Calculated properties

With PBEsol with the coupling to phonons, we obtain for cubic TaH$_2$ (Fm$\bar{3}$m) a Sommerfeld constant γ of 4.11 mJ/(mol K²). With PBEsol with the coupling to phonons, we obtain for Th2CN (R-3m) a Sommerfeld constant γ of 4.77 mJ/(mol K²).